First-principles data

## monolayer PtSe2 on 1T-TaSe2
r²SCAN+rVV10 results
change in E_vac after adding the 2D layer: -0.021 eV

## monolayer WSSe (S side down) on IrTe2
r²SCAN+rVV10 results
change in E_vac after adding the 2D layer: -0.835 eV

## gallium(010) contact to tungsten diselenide monolayer
r²SCAN+rVV10 results
change in E_vac after adding the 2D layer: -0.292 eV

## platinum(110) contact to tin disulfide monolayer
r²SCAN+rVV10 results
remark: the sheet didn't stay whole
change in E_vac after adding the 2D layer: -0.244 eV